Simulation summary

YRu3B2 [P6/mmm] by r2SCAN+rVV10 => shear modulus 114 GPa, Young's modulus 296 GPa
Cu₂HgGeTe₃S [Cm] by r2SCAN+rVV10 => formation energy -0.17 eV/atom